{"compound": "aqueous Ge–Si oxidation reaction between H2SO5 and the Ge(SiH3)(OH)2–SiH3 molecular cluster model of SiGe", "system": "3 further explicit waters, etchant at 1 mol/L, its parts already together, multistep oxidation", "method": "PBE0-D3(BJ)/SMD//B3LYP-D4", "remark": "this method missed its lab check; a lower path may exist; ωB97M-V's barriers for Ge and SiGe are far above those from measured etch rates", "Gibbs energy of activation at 25 °C taken as the largest increase from the reactants or any preceding minimum [kJ/mol]": 79.1, "per-bond log10 TST rate (rate in s⁻¹) for 1 M preassociated etchant at T = 25 °C": -1.1}
{"compound": "monoclinic HfO2(010) slab contacted on both sides by TiN(001), with a surplus of 3.7 O atoms nm⁻²", "system": "Hf atom (bonded to 5 O at 1.97 to 2.29 Å and 1 F at 2.10 Å; bonded to the added F; 3.0 Å into the monoclinic HfO2(010) from the electrode's outer plane) at interstitial F (2.6 Å into the monoclinic HfO2(010) from the electrode's outer plane) in a stack", "method": "LAK ΔSCF on r2SCAN geometries", "remark": "atoms' shifts narrowly missed their lab check; one small model of the interface; includes a wider rearrangement of the stack; the frozen core made Hf's shifts 21% too large in test molecules", "E_B(Hf 4f, with defect) − E_B(Hf 4f, same atom without defect) [eV]": -0.22}
{"compound": "tetragonal perovskite TiBaO3", "system": "As-on-Ti substitution", "method": "r2SCAN meta-GGA", "remark": "the perfect host is probably unstable at 0 K", "QTAIM charge of the As atom with the defect in the +1 charge state [e]": 2.78, "QTAIM charge of the As atom with the defect in the -1 charge state [e]": 1.80}
{"compound": "gas-phase reaction Al(acac)I2 → Al(CH3C(O)CHC(CH2)O)I2 + H", "system": "acac: acetylacetonate", "method": "a collision-limit estimate on ωB97M-V//PBE0-D3(BJ) with Lindemann falloff", "remark": "not checked against measurements", "decadic logarithm of the maximum rate coefficient in s⁻¹ at 300 °C in 100 Pa of N2": -18.9}
{"compound": "free-standing wz-ZnO(10-10) (bulk space group P6_3mc, thickness of 2 cation layers)", "system": "bare", "method": "r2SCAN+rVV10", "remark": "not checked against measurements; the film left that phase as it relaxed, and what it became depends on the search", "surface excess stress per side of the slab, parallel to the 3.23 Å cell axis (negative if compressive) [N/m]": -1.97, "half the slab's total excess 2D stress perpendicular to the 3.23 Å lattice vector (tensile positive) [N/m]": -2.45, "absolute in-plane excess shear stress per surface parallel to the 3.23 Å cell edge [N/m]": 0.00}
{"compound": "elementary step CFO* + * → CF* + O* on Ir(211)", "method": "RPBE//rev-vdW-DF2", "remark": "not checked against measurements", "reaction energy for separately adsorbed reactants and products [eV]": 0.06}
{"compound": "iPrOH adsorbed on a free monolayer of MoS2, with one top S in 16 missing", "system": "coverage 0.72 per nm², intact", "method": "r2SCAN+rVV10", "slab deformation energy [eV]": 0.00, "deformation energy of the adsorbate [eV]": 0.00, "interaction energy between the deformed adsorbate and the deformed surface [eV]": -0.42, "non-local van der Waals contribution to the adsorption energy [eV]": -0.27}
{"compound": "β-Si3N4(0001) with 6.0 OH and 6.0 NH per nm²", "system": "butanethiol adsorbed, 1.50 nm² cell, gas at 10 Pa", "method": "transition-state theory on r2SCAN+rVV10", "remark": "not checked against measurements; the slab has a lower form", "log10 θ_eq of the intact molecule at 250 °C, neglecting reactions": -7.8}
{"compound": "the gas-phase protolysis Rh(Me-amd)(CO)2 + HCOOH → Rh(HCOO)(CO)2 + HMe-amd", "system": "HMe-amd: N,N'-dimethylacetamidine, Me-amd: N,N'-dimethylacetamidinate", "method": "PW6B95-D3(BJ)//ωB97X-D3(BJ)", "remark": "the same calculation in ωB97M-V missed its lab check on activation energies; the saddle lies below the separated products", "enthalpy barrier at 298 K with respect to the free reactants on the singlet potential energy surface [kJ/mol]": 8.2}
{"compound": "AlHBr2 adsorbed on Al-terminated Al3Ti(110)", "method": "rev-vdW-DF2", "shortest aluminum-aluminum bond from adsorbate to surface [Å]": 2.63, "shortest Al-Ti distance (adsorbate Al, surface Ti) [Å]": 2.66, "shortest Br-Al distance (adsorbate Br, surface Al) [Å]": 2.72, "shortest H-Al distance (adsorbate H, surface Al) [Å]": 1.75, "Al–Br bond distance in the adsorbate [Å]": 2.44, "Al–H bond distance in the adsorbate [Å]": 1.80}
{"compound": "one Ir adatom on free-standing monolayer h-BN with a tetravacancy (one N and its three neighbours removed) whose 6 rim atoms each hold one H", "system": "where it lands", "method": "r2SCAN+rVV10", "remark": "this method missed its lab check", "distance from the sheet's mid-plane [Å]": 1.85}
{"compound": "Rh", "space_group": "Fm-3m, #225", "system": "in compression along [100], other stresses relaxed", "method": "r2SCAN meta-GGA", "true compressive stress at 0.8% compression [GPa]": 2.67, "true compressive stress at 2% compression [GPa]": 6.69, "true compressive stress at 4% compression [GPa]": 13.3, "true compressive stress at 6% compression [GPa]": 19.5, "true compressive stress at 8% compression [GPa]": 25.1, "true compressive stress at 10% compression [GPa]": 29.6}